{"formula": "GaInBi₂O₆", "sg": "P6̄m2, no. 187", "xc": "MACE-MPA-0 (machine-learned potential)", "shear modulus (VRH average) [GPa]": 44.75, "Young's modulus (Voigt–Reuss–Hill average) [GPa]": 120.8, "single-crystal elastic constant C11 [GPa]": 174.7, "single-crystal elastic constant C12 [GPa]": 110.3, "single-crystal elastic constant C13 [GPa]": 113.1, "single-crystal elastic constant C33 [GPa]": 188.1}
{"formula": "NaReO4", "sg": "I41/a", "xc": "DFT (PBE)", "me* [m_e]": 3.02}
{"formula": "Zr₃Si₃N₈", "sg": "R3̄m, no. 166", "case": "constrained to the Ge₃Si₃N₈ lattice", "xc": "DFT (PBEsol)", "mean nearest-neighbour distance [Å]": 1.858, "mean radius of the first coordination shell around the zirconium site [Å]": 1.979}
{"formula": "PbCu₂GeS₄", "sg": "I4̄, no. 82", "case": "biaxial ε∥ = -2.4%, (001) plane", "xc": "DFT (r2SCAN)", "frequency of the lowest Γ-point optical mode (negative values denote imaginary frequencies) [cm⁻¹]": 35.28}